Simulation summary

Formula, Space group, Method, Result
BaYSi2, Cmcm, r²SCAN, Vzz(Ba) -11.4 ×10²¹ V/m²; EFG asymmetry parameter η at the Ba site 0.46; magnitude of the Ba quadrupole coupling constant 65.3 MHz; frequency of the uppermost Ba NQR line 33.8 MHz; Vzz(Y) 4.44 ×10²¹ V/m²; EFG asymmetry parameter η at the Y site 0.92
CoPtSi₄, "P4/mmm, tetragonal", r²SCAN, Vzz(Pt) 2.68 ×10²¹ V/m²; EFG asymmetry parameter η at the Pt site 0.00